Calculated properties

1. Zr6N in P-3m1, (01-13) surface: r²SCAN E$_{surf}$ 1.70 J/m²
2. NaSi in C2/c, (11-1) surface: r²SCAN E$_{surf}$ 0.32 J/m²
3. hexagonal HoPdSn in P$\bar{6}$2m, (30$\bar{3}$2) surface plane: r²SCAN E$_{surf}$ 1.18 J/m²
4. monoclinic MoTe$_{2}$ in P2$_{1}$/m, (001) surface plane: r²SCAN+rVV10 E$_{surf}$ 0.18 J/m²
5. LuMg2SbO6 in R3, (10-14) surface: r²SCAN (remark: may be polar) E$_{surf}$ 1.75 J/m²
6. tetragonal BaCuSF in P4/nmm, (100) surface plane: r²SCAN+rVV10 E$_{surf}$ 0.71 J/m²
7. Ti3Ge2 in P4/mbm, (100) surface: PBEsol E$_{surf}$ 2.12 J/m²
8. HfTi5N5 in C2/m, (20-1) surface: r²SCAN E$_{surf}$ 1.71 J/m²